| Compound | Symmetry | Functional | Remark | Result |
|---|---|---|---|---|
| VNi2Si2 | No. 127 | SOGGA11 | - | mean atomic volume 12.5 Å3/atom |
| Mg2CdZn2Se5 | I-4m2 | PBEsol+D3(BJ) | doubtful: it includes the strain energy of another functional's geometry | formation energy per atom -0.78 eV/atom |